PET-MAD-S 1.6 (machine-learned potential) gives Sc$_{2}$Hg$_{3}$Sb$_{4}$ (P-43m) ([110] axis strained uniaxially by +2.4%) a volume per atom of 32.6 Å3/atom.